Calculated properties

Compound	System	Theory	Remark	d_min(O_ads-Mo_surf) [angstrom]
RuO4 on Mo(110) precovered with 0.5 ML O in threefold hollow sites, (2×1) cell	coverage 0.89 per nm², intact	rev-vdW-DF2	partly dissociated, with a bond stretched by over 18%; at best metastable, as a reacted form is lower in r2SCAN+rVV10; a bond of the surface opens	2.05